First-principles data

According to HSE06+D3(BJ), In substituting for Zr (site 1 of 2) in HfZr2TiSe8 (space group P3m1) (1 in 8) has a calculated widest gap near the Fermi level of 0.473 eV and a calculated gap between filled and empty levels of 0.000 eV.
According to r²SCAN, CoAu3Al6 (space group P3m1) has a volume of 16 Å³/atom.
According to r²SCAN, monoclinic Ba₂MgSn₂ (space group #12) has a volume of 35 Å³/atom.
According to r²SCAN+SOC, a Sc_In center (site 2 of 2) in trigonal La₉In₃O₂ (space group #164) (on 1 of 6 sublattice sites) (remark: doubtful: it includes the strain energy of another functional's geometry) has a substitution energy of 1.9 eV.
At the MS0 level, Ba2SrInGaSn2 (space group P1) shows a density of states within about 0.4 eV of the Fermi level of 0.364 states/eV per atom.
At the PET-MAD-S 1.6 (machine-learned potential) level, a Mgᵢ (q = 0) center in tetragonal MgLa₂Au₃Ga₄ (space group #115) (30-site supercell, all Δμ = 0 relative to the elemental phases) shows a defect formation energy of 2.3 eV.
According to LDA, the rhombohedral FeCo₂Ni₂ (112̄0) surface (space group #160) (d_slab = 3.7 Å) (remark: doubtful: it includes the strain energy of another functional's geometry) has a surface energy of 3.3 J/m2.
According to GGA-PBEsol, the tetragonal CrMn₂Si (110) surface (space group #123) (d_slab = 7.9 Å) (remark: doubtful) has a density of states within about 0.2 eV of the Fermi level of 0.915 states/eV per atom, a spin polarisation near the Fermi level of -47.72 % and a largest spin moment on one atom of 1.590 μB.
According to HSE12s, a Hg_Al center (site 3 of 3) in orthorhombic Sc₂InAl₃N₆ (space group #25) (on 1 of 12 sublattice sites) has a calculated widest gap near the Fermi level of 1.066 eV, a calculated gap between filled and empty levels of 1.066 eV, a net spin moment of the cell of 1 μB and a largest spin moment on one atom of 0.191 μB.
According to r²SCAN, Ca6Zn5Sn (space group Immm) has a lattice constant a of 5.190 Å, a lattice constant b of 7.421 Å, a lattice constant c of 15.62 Å, a density of 3.787 g/cm³, a mean distance to the nearest neighbour of 3.154 Å and a shortest distance between two atoms of 3.145 Å.
According to r²SCAN, HfCo2Ni2Ga3 (space group P-4m2) has a volume of 13 Å³/atom.
At the HSE06 level, monoclinic Cs₂Na₂Tl₂BiSb (space group #6) shows a density of 5.291 g/cm³, a mean distance to the nearest neighbour of 3.335 Å, a mean distance from Bi to its 6 nearest neighbours of 3.242 Å and a mean distance from Sb to its 6 nearest neighbours of 3.196 Å.
According to r²SCAN, a (100) thin film of YFe₄Ge₂ (thickness ~7 Å, Pb replacing the outermost Ge atoms) has a density of states within about 0.2 eV of the Fermi level of 0.817 states/eV per atom, a spin polarisation near the Fermi level of -23.82 % and a largest spin moment on one atom of 2.685 μB.
According to SOGGA, the (10-10) surface of Y3NiGa3Sn2 (space group P-62m) (18.7 Å film) has a density of states within about 0.2 eV of the Fermi level of 0.490 states/eV per atom.
According to r²SCAN, hexagonal Hf₂GaC (space group #194) has a density of states within about 0.4 eV of the Fermi level of 0.283 states/eV per atom.
At the r²SCAN level, In2Sb4O8BrCl (space group I4/mmm) shows an energy of formation of -1.5 eV/atom.
At the HSE06 level, a (110) thin film of WIr₃Co₂ (thickness: approx. 8 Å, indexing: ordered cell, substitution: Ru for outermost Co) (remark: doubtful) shows a work function of 4.7 eV.
According to r²SCAN+D3(BJ)-ATM+SOC, the orthorhombic KGaH₂ (001) surface (space group #63) (d_slab = 9.0 Å) has an electron affinity of 2.3 eV.
According to WC, tetragonal MnFeNi₆ (space group #123) has a density of states within about 0.4 eV of the Fermi level of 0.873 states/eV per atom, a spin polarisation near the Fermi level of -16.59 % and a largest spin moment on one atom of 3.068 μB.
According to GGA-PBEsol, Al5P4Sb (space group Cm) has a bulk modulus of 78 GPa.
According to r²SCAN, the tetragonal Cs₃Au₂Br (110) surface (space group #123) (d_slab = 5.9 Å) has a surface energy of 0.2 J/m2.
At the LDA level, rhombohedral Pd₆TeS₅ (space group #155) (remark: doubtful: it includes the strain energy of another functional's geometry) shows an energy of formation of -0.3 eV/atom.
At the GGA-PBEsol level, the tetragonal ordered In₀.₄Ga₀.₄Al₀.₂As (100) surface (space group #119) (d_slab = 6.2 Å) shows an ionization energy of 4.9 eV.
According to TM, a S_Sn (q = 0) center (site 1 of 2) in trigonal ordered SnW₀.₅Mo₀.₅S₄ (space group #156) (36-site supercell, all Δμ = 0 relative to the elemental phases) (remark: doubtful: it includes the strain energy of another functional's geometry) has a defect formation energy of 1.9 eV.